Computed values

| Formula | Space group | Case | Theory | Remark | Result |
|---|---|---|---|---|---|
| ZrTaSi | #129 | - | optB86b-vdW | - | mean atomic volume 18.1 Å3/atom |
| Ta<sub>2</sub>NiAl<sub>3</sub> | #166 | - | mBEEF | - | formation energy from the elements -0.49 eV per atom |
| Ca<sub>10</sub>CuAg | #139 | (110) biaxial strain, ε = -1.2% | DFT (PBEsol) | without LO-TO splitting | ω<sub>max</sub>(Γ) 190 1/cm |
| ZnCd4SSe4 | Imm2 | +3% shear strain between [100] and [010] | DFT (r2SCAN) | - | min. optical phonon freq. at Γ (imag. as negative) 34.18 1/cm |